Relaxed structures from a DFT study of Cd on Ga's site at the As core of the 90° Shockley partial in GaAs (F-43m)

They can include metastable forms and reference structures, such as a clean host or a free molecule. Learned potentials proposed many of the starting structures, and made any amorphous part.

The defect in the dipole's cell (As288CdGa287, charge -1), relaxed in r2SCAN:
576
Lattice="19.6274 -19.6999 0.0151 21.968 19.6999 -0.0305 0 0 16.0337" pbc="T T T"
As 20.429 -16.823 0.01
Ga 22.721 -15.995 0.01
As 15.676 -13.531 0.01
As 22.623 -13.538 0.007
Ga 17.997 -12.711 0.011
As 17.965 -10.253 0.008
As 10.99 -10.229 0.021
Ga 20.285 -9.44 0.006
As 20.315 -6.986 0.006
As 27.203 -6.988 0.001
Ga 22.63 -6.167 0.003
Ga 29.504 -6.186 0.019
Ga 8.595 -6.11 0.017
Ga 15.706 -6.135 0.001
As 8.502 -3.654 0.017
As 22.738 -3.719 0.001
As 29.547 -3.733 0.011
Ga 3.808 -2.862 0.014
Ga 18.191 -2.868 0.001
Ga 25.041 -2.876 -0.005
As 18.529 -0.425 0.001
Ga 1.103 0.418 0.021
As 35.437 2.829 0.005
As 21.151 2.866 -0.002
As 14.362 2.996 -0.009
Ga 16.645 3.745 0.001
Ga 23.489 3.699 -0.003
Ga 37.747 3.711 -0.012
As 16.715 6.181 0.006
As 23.589 6.16 -0.001
As 30.626 6.15 0.032
Ga 19.009 6.986 -0.001
Ga 25.917 6.986 0.004
Ga 32.95 6.987 0.001
As 12.135 9.405 -0.013
As 19.026 9.434 0.003
As 25.946 9.448 -0.001
Ga 14.431 10.201 0.026
Ga 21.322 10.263 -0.006
Ga 28.273 10.269 0.01
As 21.281 12.719 -0.01
As 28.246 12.733 -0.006
Ga 16.686 13.462 -0.01
Ga 23.582 13.548 -0.013
As 23.471 16.003 -0.022
Ga 18.845 16.799 -0.02
As 3.444 -0.412 0.078
Ga 7.907 0.399 0.058
Ga 30.584 3.674 0.089
As 14.403 12.64 0.069
Ga 31.857 -3.014 0.21
Ga 13.887 0.615 0.269
As 32.414 -0.624 0.717
Ga 11.643 0.608 1.302
As 34.713 -0.618 1.735
Ga 12.179 -6.045 1.944
As 12.24 -3.564 1.852
Ga 24.299 0.407 1.927
As 10.97 2.93 1.895
Ga 8.705 7.01 1.945
As 16.979 -16.815 2.01
Ga 19.283 -15.984 2.015
As 19.169 -13.532 2.012
As 26.046 -13.506 1.988
Ga 14.468 -12.743 2.017
Ga 21.476 -12.714 2.01
As 14.466 -10.26 2.01
As 21.44 -10.26 2.007
As 28.307 -10.259 1.988
Ga 30.616 -9.509 2
Ga 9.818 -9.378 2.031
Ga 16.8 -9.433 2.015
Ga 23.743 -9.432 2.008
As 30.604 -7.083 2.006
As 16.839 -6.965 2.02
As 23.771 -6.982 2.005
As 9.829 -6.888 2.017
Ga 19.176 -6.154 2.013
Ga 26.077 -6.165 2.003
As 5.023 -3.664 2.026
As 19.3 -3.695 2.02
As 26.169 -3.716 1.993
Ga 35.097 -3.036 2.004
Ga 21.637 -2.86 2.004
Ga 28.481 -2.925 2.039
Ga 14.685 -2.809 1.979
As 28.805 -0.504 2.005
As 21.944 -0.412 2.002
Ga 17.499 0.407 2.033
Ga 39.27 0.433 1.971
As 4.237 2.874 1.999
As 17.721 2.865 2.005
As 24.655 2.863 1.986
Ga 34.134 3.571 2.01
Ga 20.027 3.692 2.004
Ga 27.028 3.709 1.992
Ga 6.492 3.754 1.96
Ga 13.214 3.815 1.969
As 20.134 6.15 2.003
As 34.1 6.078 1.994
As 13.273 6.233 2.001
As 27.083 6.175 2.019
Ga 15.578 6.979 2.01
Ga 22.443 6.984 2.003
Ga 29.437 6.959 2.042
As 15.584 9.414 2.024
As 22.474 9.445 2.001
As 29.464 9.446 2.017
Ga 17.873 10.237 2.007
Ga 24.787 10.279 2.002
As 17.832 12.685 2.005
As 24.759 12.739 1.996
Ga 20.115 13.523 1.995
Ga 27.078 13.575 2.001
As 20.004 15.977 1.982
Ga 22.282 16.819 1.98
As 21.956 19.275 1.985
Ga 32.887 -6.301 2.114
Ga 7.344 -2.788 2.064
As 15.208 -0.401 2.06
Ga 4.646 0.426 2.065
As 31.699 2.765 2.132
As 32.846 -3.87 2.235
As 7.029 -0.335 2.203
Ga 31.017 0.376 2.472
As 11.753 -0.36 3.633
Ga 11.191 -2.747 3.913
As 38.072 -0.429 3.911
Ga 27.662 0.381 3.912
Ga 35.686 0.414 3.871
Ga 9.859 3.8 3.924
As 9.847 6.231 3.941
As 20.438 -16.822 4.017
Ga 22.73 -15.994 4.021
As 15.675 -13.542 4.015
As 22.618 -13.544 4.014
Ga 17.998 -12.717 4.015
Ga 24.91 -12.722 4.008
As 10.981 -10.258 4.027
As 17.972 -10.259 4.014
As 24.865 -10.278 4.009
Ga 27.161 -9.48 3.999
Ga 13.303 -9.385 4.005
Ga 20.291 -9.44 4.012
As 20.329 -6.984 4.011
As 27.159 -7.049 4.006
As 13.323 -6.896 3.984
Ga 29.472 -6.35 4.021
Ga 22.643 -6.152 4.007
Ga 15.68 -6.109 4.022
Ga 8.673 -5.994 4.028
As 29.462 -3.944 4.014
As 36.234 -3.769 4.026
As 22.763 -3.699 4.004
As 15.775 -3.643 4.032
As 8.698 -3.487 4.032
Ga 3.782 -2.874 4.018
Ga 18.158 -2.851 4.021
Ga 25.08 -2.872 3.993
As 3.441 -0.419 4.017
As 25.346 -0.421 3.973
Ga 1.124 0.423 3.994
Ga 14.053 0.393 4.047
Ga 20.856 0.418 4.032
As 28.147 2.823 4.021
As 14.288 2.866 3.956
As 21.161 2.869 4.005
As 35.411 2.859 3.993
As 7.573 2.999 3.989
Ga 16.585 3.678 4.002
Ga 23.501 3.696 3.987
Ga 37.748 3.7 3.977
As 16.685 6.133 4.011
As 23.6 6.164 4.003
Ga 32.937 6.946 4.007
Ga 12.139 7.013 4.002
Ga 18.985 6.956 4.005
Ga 25.924 7.012 4.011
As 12.13 9.439 4.007
As 19.014 9.41 4.006
As 25.966 9.478 4.008
Ga 14.44 10.189 4.035
Ga 21.31 10.249 4.005
Ga 28.3 10.312 4.012
As 21.272 12.706 3.999
As 28.306 12.795 4.001
Ga 16.687 13.48 4.016
Ga 23.571 13.536 3.997
As 23.454 15.99 3.986
Ga 18.847 16.819 3.977
As 18.51 -0.408 4.083
Ga 30.563 3.604 4.127
As 30.595 6.098 4.071
As 14.423 12.618 4.074
Ga 31.662 -3.048 4.247
Ga 8.069 0.609 4.289
As 31.165 -0.644 4.798
Ga 10.307 0.599 5.327
As 28.861 -0.625 5.784
As 34.782 -0.481 5.924
Ga 39.246 0.421 5.926
As 10.941 2.921 5.905
As 16.957 -16.823 6.015
Ga 19.269 -15.995 6.02
As 19.16 -13.54 6.022
As 26.044 -13.505 6.026
Ga 14.506 -12.701 6.019
Ga 21.469 -12.722 6.021
As 21.432 -10.267 6.019
As 28.31 -10.264 6.002
As 14.484 -10.233 6.006
Ga 30.615 -9.496 6.033
Ga 9.816 -9.39 6.03
Ga 16.816 -9.423 6.016
Ga 23.735 -9.442 6.011
As 30.61 -7.071 6.044
As 16.855 -6.964 6.01
As 23.758 -6.993 6.014
As 9.826 -6.898 6.029
Ga 19.19 -6.151 6.014
Ga 26.064 -6.201 6.011
Ga 12.174 -6.05 6.008
As 26.129 -3.756 6.011
As 4.997 -3.695 6.015
As 19.318 -3.697 6.01
As 12.226 -3.563 6.006
Ga 28.431 -3.03 5.99
Ga 21.656 -2.864 6.01
Ga 35.08 -2.945 6.015
Ga 7.304 -2.808 6.014
As 21.987 -0.417 6.02
Ga 24.31 0.433 5.997
As 4.232 2.878 6.013
As 17.699 2.862 6.013
As 24.625 2.881 6.009
Ga 13.234 3.707 5.969
Ga 20.019 3.684 6.005
Ga 26.983 3.698 5.996
Ga 34.229 3.688 6.037
Ga 6.498 3.755 6.019
As 20.125 6.145 6.011
As 13.26 6.156 5.989
As 27.076 6.164 6.014
As 34.153 6.153 6.01
Ga 8.71 6.999 5.963
Ga 15.558 6.951 6.015
Ga 22.438 6.973 6.005
Ga 29.42 6.975 6.046
As 15.578 9.393 6.034
As 22.47 9.434 6.008
As 29.456 9.454 6.022
Ga 17.87 10.217 6.01
Ga 24.781 10.267 6.01
As 17.84 12.663 6.007
As 24.748 12.725 6.002
Ga 20.116 13.528 6
Ga 27.064 13.552 5.998
As 20.005 15.987 5.986
Ga 22.285 16.83 5.988
As 21.972 19.289 5.964
Ga 32.903 -6.3 6.09
Ga 14.639 -2.781 6.058
As 6.747 -0.399 6.094
Ga 4.467 0.416 6.055
Ga 17.319 0.417 6.077
As 32.873 -3.868 6.166
As 14.925 -0.332 6.2
As 31.908 2.82 6.151
Ga 32.556 0.436 6.469
As 10.195 -0.388 7.636
Ga 10.812 -2.774 7.913
As 25.51 -0.418 7.943
Ga 27.91 0.417 7.891
Ga 35.931 0.389 7.882
Ga 9.873 3.768 7.925
As 20.429 -16.823 8.027
Ga 22.721 -15.995 8.027
As 15.679 -13.53 8.027
As 22.624 -13.538 8.024
Ga 18 -12.708 8.028
Ga 24.907 -12.679 8.017
As 10.98 -10.249 8.038
As 17.97 -10.248 8.025
As 24.88 -10.236 8.017
Ga 13.313 -9.414 8.015
Ga 20.291 -9.432 8.023
Ga 27.185 -9.439 8.006
As 20.327 -6.974 8.024
As 27.203 -6.993 8.017
As 13.354 -6.941 7.991
Ga 29.51 -6.211 8.037
Ga 8.593 -6.113 8.034
Ga 15.704 -6.139 8.018
Ga 22.646 -6.149 8.021
As 29.566 -3.756 8.03
As 36.233 -3.799 7.999
As 8.5 -3.657 8.034
As 15.832 -3.684 8.012
As 22.768 -3.69 8.02
Ga 3.807 -2.861 8.031
Ga 18.193 -2.868 8.019
Ga 25.091 -2.86 8.013
As 18.535 -0.424 8.019
As 38.227 -0.437 7.965
Ga 1.102 0.418 8.038
Ga 20.86 0.418 8.005
As 35.443 2.826 8.02
As 7.629 2.879 7.999
As 21.147 2.869 8.015
As 28.185 2.861 7.985
As 14.361 2.997 8.008
Ga 16.645 3.747 8.017
Ga 23.48 3.703 8.013
Ga 37.753 3.711 8.005
As 30.6 6.109 8.046
As 9.842 6.201 7.962
As 16.712 6.182 8.022
As 23.585 6.161 8.016
Ga 12.143 6.968 7.992
Ga 19.006 6.988 8.015
Ga 25.915 6.976 8.021
Ga 32.936 6.96 8.016
As 12.139 9.395 8.003
As 19.024 9.435 8.019
As 25.946 9.44 8.016
Ga 14.435 10.192 8.04
Ga 21.32 10.263 8.011
Ga 28.271 10.264 8.027
As 21.279 12.72 8.007
As 28.244 12.729 8.011
Ga 16.691 13.459 8.005
Ga 23.579 13.552 8.004
As 23.469 16.006 7.994
Ga 18.851 16.798 7.994
As 3.444 -0.412 8.094
Ga 7.905 0.398 8.074
Ga 30.585 3.622 8.098
As 14.412 12.629 8.078
Ga 31.876 -3.028 8.223
Ga 13.881 0.616 8.285
As 32.444 -0.639 8.728
Ga 11.639 0.609 9.318
As 34.729 -0.623 9.761
As 12.238 -3.567 9.868
As 28.798 -0.476 9.943
As 10.969 2.93 9.912
As 16.98 -16.814 10.029
Ga 19.285 -15.983 10.033
As 19.17 -13.531 10.029
As 26.046 -13.507 10.005
Ga 14.469 -12.743 10.033
Ga 21.477 -12.713 10.027
As 14.466 -10.26 10.026
As 21.442 -10.258 10.024
As 28.307 -10.262 10.006
Ga 30.62 -9.523 10.015
Ga 9.815 -9.386 10.047
Ga 16.801 -9.431 10.032
Ga 23.744 -9.43 10.024
As 30.614 -7.1 10.019
As 16.842 -6.964 10.036
As 23.773 -6.979 10.024
As 9.827 -6.894 10.033
Ga 19.18 -6.151 10.03
Ga 26.08 -6.17 10.02
Ga 12.177 -6.048 9.96
As 5.022 -3.664 10.043
As 19.309 -3.692 10.035
As 26.173 -3.715 10.019
Ga 35.115 -3.042 10.02
Ga 21.649 -2.857 10.022
Ga 28.482 -2.936 10.031
Ga 14.682 -2.81 9.994
As 21.978 -0.409 10.006
Ga 17.493 0.409 10.044
Ga 24.343 0.422 9.966
Ga 39.27 0.433 9.988
As 4.236 2.873 10.016
As 17.72 2.866 10.021
As 24.643 2.872 10.01
Ga 34.148 3.573 10.024
Ga 20.026 3.696 10.023
Ga 27.018 3.666 10.027
Ga 6.491 3.753 9.977
Ga 13.214 3.815 9.987
As 27.088 6.141 10.02
As 34.1 6.076 10.012
As 13.273 6.232 10.02
As 20.13 6.152 10.02
Ga 8.705 7.008 9.962
Ga 15.578 6.979 10.028
Ga 22.439 6.984 10.022
As 15.584 9.414 10.043
As 22.473 9.445 10.018
As 29.462 9.435 10.031
Ga 17.872 10.237 10.025
Ga 24.783 10.283 10.014
As 17.832 12.685 10.024
As 24.757 12.742 10.01
Ga 20.116 13.523 10.013
Ga 27.077 13.575 10.017
As 20.004 15.977 10
Ga 22.281 16.82 9.998
As 21.956 19.276 10.002
Ga 32.898 -6.322 10.122
Ga 7.343 -2.788 10.08
As 15.204 -0.401 10.073
Ga 4.645 0.425 10.082
As 31.705 2.776 10.149
Ga 29.435 6.945 10.06
As 32.871 -3.896 10.235
As 7.028 -0.336 10.22
Ga 31.046 0.393 10.432
As 11.752 -0.36 11.648
Ga 11.191 -2.747 11.929
As 38.076 -0.429 11.931
Ga 27.681 0.371 11.922
Ga 35.692 0.413 11.899
Ga 9.858 3.8 11.941
As 20.438 -16.822 12.035
Ga 22.73 -15.993 12.038
As 15.675 -13.542 12.032
As 22.619 -13.544 12.031
Ga 17.998 -12.717 12.031
Ga 24.91 -12.722 12.024
As 10.98 -10.259 12.043
As 17.972 -10.258 12.03
As 24.867 -10.276 12.025
Ga 27.162 -9.478 12.015
Ga 13.303 -9.386 12.022
Ga 20.292 -9.439 12.029
As 20.331 -6.983 12.028
As 27.162 -7.047 12.023
As 13.322 -6.897 11.999
Ga 29.477 -6.351 12.021
Ga 22.645 -6.151 12.027
Ga 15.679 -6.109 12.037
Ga 8.672 -5.994 12.043
As 29.479 -3.945 12.003
As 36.237 -3.772 12.049
As 22.766 -3.698 12.023
As 15.774 -3.643 12.045
As 8.698 -3.488 12.047
Ga 3.782 -2.874 12.035
Ga 18.157 -2.851 12.033
Ga 25.084 -2.872 12.024
As 3.441 -0.419 12.034
As 25.361 -0.421 12.01
Ga 1.124 0.424 12.012
Ga 20.854 0.419 12.032
As 14.288 2.866 11.974
As 21.161 2.87 12.022
As 35.412 2.857 12.012
As 7.573 2.999 12.006
Ga 16.584 3.679 12.02
Ga 23.502 3.695 12.028
Ga 37.748 3.7 11.995
As 16.685 6.134 12.03
As 9.847 6.231 11.959
As 23.6 6.163 12.019
Ga 32.936 6.945 12.027
Ga 12.139 7.012 12.021
Ga 18.985 6.957 12.025
Ga 25.923 7.012 12.01
As 12.131 9.438 12.029
As 19.013 9.41 12.025
As 25.966 9.478 12.011
Ga 21.31 10.249 12.023
Ga 28.301 10.31 12.025
As 21.271 12.706 12.017
As 28.306 12.794 12.015
Ga 16.687 13.478 12.036
Ga 23.57 13.537 12.013
As 23.453 15.99 12.004
Ga 18.849 16.818 11.997
As 18.509 -0.408 12.087
Ga 14.052 0.393 12.063
As 28.145 2.819 12.054
As 30.595 6.096 12.091
Ga 14.44 10.189 12.056
As 14.423 12.616 12.096
Ga 31.693 -3.072 12.229
Ga 30.558 3.603 12.151
Ga 8.069 0.61 12.306
As 31.22 -0.668 12.705
Ga 10.307 0.599 13.343
As 28.976 -0.642 13.699
As 34.783 -0.479 13.949
Ga 39.247 0.421 13.946
As 10.941 2.921 13.922
As 16.955 -16.823 14.034
Ga 19.268 -15.995 14.037
As 19.16 -13.54 14.039
As 26.044 -13.504 14.043
Ga 14.504 -12.702 14.035
Ga 21.469 -12.721 14.037
As 21.433 -10.266 14.036
As 28.31 -10.261 14.02
As 14.484 -10.233 14.023
Ga 30.611 -9.485 14.049
Ga 9.819 -9.383 14.046
Ga 16.815 -9.424 14.031
Ga 23.736 -9.439 14.027
As 16.852 -6.965 14.026
As 23.762 -6.991 14.031
As 9.828 -6.893 14.044
Ga 19.186 -6.154 14.029
Ga 26.069 -6.187 14.028
Ga 12.175 -6.047 14.024
As 4.998 -3.695 14.031
As 19.311 -3.7 14.024
As 26.142 -3.744 14.035
As 12.227 -3.561 14.021
Ga 28.45 -3.006 13.969
Ga 21.646 -2.866 14.026
Ga 35.075 -2.944 14.035
Ga 7.304 -2.807 14.031
As 21.957 -0.42 14.02
Ga 24.277 0.417 14.035
As 4.233 2.879 14.03
As 17.7 2.861 14.029
As 24.641 2.872 14.035
Ga 13.234 3.708 13.987
Ga 20.021 3.681 14.024
Ga 26.997 3.741 14.034
Ga 6.498 3.757 14.036
As 20.128 6.143 14.027
As 13.259 6.157 14.009
As 27.072 6.199 14.015
As 34.152 6.153 14.029
Ga 8.71 7.002 13.98
Ga 15.558 6.953 14.035
Ga 22.441 6.973 14.024
As 22.471 9.434 14.024
As 29.459 9.463 14.037
Ga 17.87 10.217 14.029
Ga 24.784 10.264 14.022
As 17.839 12.664 14.027
As 24.749 12.723 14.016
Ga 20.115 13.529 14.019
Ga 27.065 13.552 14.014
As 20.004 15.987 14.006
Ga 22.285 16.829 14.007
As 21.972 19.288 13.982
As 30.604 -7.057 14.059
Ga 32.899 -6.293 14.11
Ga 14.64 -2.781 14.073
As 6.747 -0.399 14.111
Ga 4.468 0.416 14.072
Ga 17.321 0.417 14.089
Ga 34.219 3.685 14.053
Ga 29.423 6.985 14.066
As 15.576 9.395 14.056
As 32.865 -3.862 14.187
As 14.928 -0.332 14.214
As 31.896 2.823 14.172
Ga 32.54 0.431 14.453
As 10.197 -0.386 15.653
Cd 27.873 0.46 15.85
Ga 10.814 -2.772 15.929
Ga 35.928 0.394 15.902
Ga 9.874 3.769 15.942
Ga 24.906 -12.677 16.034
As 24.88 -10.235 16.034
Ga 13.32 -9.403 16.032
Ga 27.184 -9.433 16.022
As 13.358 -6.933 16.007
As 36.226 -3.797 16.021
As 15.831 -3.682 16.029
As 25.398 -0.475 15.972
As 38.224 -0.436 15.984
Ga 20.851 0.416 16.02
As 7.629 2.88 16.016
As 28.217 3.003 16.009
As 9.842 6.203 15.979
Ga 12.141 6.975 16.01
